Simulation summary

DFT (r2SCAN) gives InCu$_4$Ge in F$\bar{4}$3m a plasma energy of 6.13 eV, a Fermi-surface rms average of v$_F$ of 8.98 ×10⁵ m/s and a ρλ of 12.5 ×10⁻¹⁶ Ω m².
DFT (r2SCAN) gives Zn$_3$AuAgCu in P2$_1$/m a plasma energy of 8.09 eV, a Fermi-surface rms average of v$_F$ of 11.7 ×10⁵ m/s, a ρλ of 9.18 ×10⁻¹⁶ Ω m², an ω$_p$,min of 7.71 eV, a maximum Drude plasma frequency of 8.45 eV and a ρ × λ (best axis) of 8.63 ×10⁻¹⁶ Ω m².
DFT (r2SCAN) gives PdMnCaAs$_2$ in I$\bar{4}$m2 a plasma energy of 3.62 eV, a Fermi-surface rms average of v$_F$ of 4.58 ×10⁵ m/s, a ρλ of 19.7 ×10⁻¹⁶ Ω m², an ω$_p$,min of 3.45 eV, a maximum Drude plasma frequency of 3.93 eV and a ρ × λ (best axis) of 16.5 ×10⁻¹⁶ Ω m².
DFT (r2SCAN) gives Ru$_3$VY$_2$ in P6$_3$/mmc a plasma energy of 2.59 eV, a Fermi-surface rms average of v$_F$ of 2.72 ×10⁵ m/s, a ρλ of 21.9 ×10⁻¹⁶ Ω m², an ω$_p$,min of 2.51 eV, a maximum Drude plasma frequency of 2.63 eV and a ρ × λ (best axis) of 21.4 ×10⁻¹⁶ Ω m².
DFT (r2SCAN) gives RhCr$_8$ in I4/mmm a plasma energy of 2.41 eV, a Fermi-surface rms average of v$_F$ of 2.05 ×10⁵ m/s, a ρλ of 20.1 ×10⁻¹⁶ Ω m², an ω$_p$,min of 2.24 eV, a maximum Drude plasma frequency of 2.71 eV and a ρ × λ (best axis) of 15.8 ×10⁻¹⁶ Ω m².
DFT (r2SCAN) gives Al$_8$Ga$_2$Hf in Immm a plasma energy of 5.54 eV, a Fermi-surface rms average of v$_F$ of 7.56 ×10⁵ m/s, a ρλ of 12.8 ×10⁻¹⁶ Ω m², an ω$_p$,min of 5.52 eV, a maximum Drude plasma frequency of 5.58 eV and a ρ × λ (best axis) of 12.5 ×10⁻¹⁶ Ω m².
DFT (r2SCAN) gives Zn$_2$Pt$_6$La$_3$ in Im$\bar{3}$m a plasma energy of 2.76 eV, a Fermi-surface rms average of v$_F$ of 3.57 ×10⁵ m/s and a ρλ of 24.8 ×10⁻¹⁶ Ω m².
r2SCAN+rVV10 gives InPa$_2$Sb$_3$ in P$\bar{4}$m2 a plasma energy of 1.44 eV, a Fermi-surface rms average of v$_F$ of 2.09 ×10⁵ m/s, a ρλ of 57.0 ×10⁻¹⁶ Ω m², an ω$_p$,min of 1.29 eV, a maximum Drude plasma frequency of 1.70 eV and a ρ × λ (best axis) of 49.6 ×10⁻¹⁶ Ω m².